crystal, system, functional, remark, force pulling the Zn back (at 83.82 fs) [eV/Å], force pulling the Zn back (at 104.82 fs) [eV/Å], force pulling the Zn back (at 128.82 fs) [eV/Å]
bare amorphous InGaZnO4, "recoil ejection of Zn from the surface, kick along the outward normal to the Zn atom, which has 3 Zn-O bonds to the surface and lies 1.55 Å below the highest atom, 1.16 nm² cell at 0 K, one trajectory after a recoil of 11.84 eV", r2SCAN molecular dynamics, a learned potential made the glass, 1.20, 0.71, 0.32